Simulation summary

Formula  Symmetry  Functional  net spin moment [μB per atom]
bismuth palladium fluoride BiPd2F8  C2/m, no. 12  r2SCAN+rVV10  0.0
intermetallic RuPtIn2  P4/mmm, no. 123  DFT (r2SCAN)  0.1
yttrium tungsten oxide Y5W2O12  C2/m, no. 12  r2SCAN+U  0.1
sodium calcium americium oxide Na3Ca2AmO6  C2/m, no. 12  DFT (r2SCAN)  0.3
C7H19Cl2CuN3  P-1, no. 2  r2SCAN+rVV10  0.0
europium copper zinc phosphide Eu3Cu2Zn2P4  P-3m1, no. 164  DFT (r2SCAN)  1.9
sodium zinc rhodium oxide Na3Zn2RhO6  C2/m, no. 12  DFT (r2SCAN)  0.0
LiMn2P4O14  P1, no. 1  r2SCAN+U  0.3
intermetallic Ti4CrCo3  P4/mmm, no. 123  DFT (r2SCAN)  0.1
hafnium titanium cobalt arsenide HfTi2Co4As4  Pm, no. 6  DFT (r2SCAN)  0.0
barium silver neptunium selenide BaAgNpSe3  Cmcm, no. 63  r2SCAN+rVV10  0.7
CuRb4Ge2O7  P-1, no. 2  DFT (r2SCAN)  0.0
sodium plutonium fluoride Na2PuF6  Immm, no. 71  DFT (r2SCAN)  0.4
potassium plutonium hafnium oxide K2PuHfO6  Fm-3m, no. 225  DFT (r2SCAN)  0.0
Rb2MnFeCl6  Immm  r2SCAN+U+rVV10  0.1
LiCa2PuO6  P21/c  r2SCAN+U  0.1